Computed values

crystal  symmetry  case  theory  surface energy [J m⁻²]
zirconium fluoride(001) slab  P2₁/c, No. 14  15.3 Å thick  MACE-MPA-0 (machine-learned potential)  0.4
rubidium calcium trichloride(100) slab  P4/mbm, No. 127  11.0 Å thick  PET-OMat-S (machine-learned potential)  0.2